Calculated properties

When cubic AlAs (F-43m) (compressed along the [100] axis, cell otherwise free to relax) is calculated with r2SCAN, the true compressive stress at 0.8% compression is 0.64 GPa, the true compressive stress at 2% compression is 1.56 GPa, the true compressive stress at 4% compression is 2.95 GPa, the true compressive stress at 6% compression is 4.17 GPa, the true compressive stress at 8% compression is 5.24 GPa and the true compressive stress at 10% compression is 6.17 GPa.
When tetragonal TaAl3 (I4/mmm) (D0₂₂ structure, uniaxial compression along [110], other stresses relaxed) is calculated with r2SCAN, the true compressive stress at 0.8% compression is 2.65 GPa, the true compressive stress at 2% compression is 7.01 GPa, the true compressive stress at 4% compression is 15.3 GPa, the true compressive stress at 6% compression is 25.2 GPa, the true compressive stress at 8% compression is 36.7 GPa and the true compressive stress at 10% compression is 50.2 GPa.